Computed values

## hydrogen-terminated silicon (110) with one Si-H bond per top-layer atom, etch step (*Si)(*SiH)SiF2 + HF(g) + NH3(g) → (*Si)SiF3 + *SiH2 + NH3(g) (HF breaking the Si-Si chain bond, with NH3 as the proton's relay; once the site has reacted with 1 HF), 1.25 nm² cell
HSE06-D3(BJ)//r2SCAN+rVV10 results
remark: its k-points omit Γ, so the gap may be too wide
computed gap of the thin slab with its surface states (before the step): 2.49 eV
highest occupied level of the slab (before the step, relative to vacuum): -5.75 eV
lowest unoccupied level of the slab (before the step, relative to vacuum): -3.26 eV
computed gap of the thin slab with its surface states (after the step, with any gaseous product gone): 2.50 eV
highest occupied level of the slab (after the step, with any gaseous product gone, relative to vacuum): -5.80 eV
lowest unoccupied level of the slab (after the step, with any gaseous product gone, relative to vacuum): -3.30 eV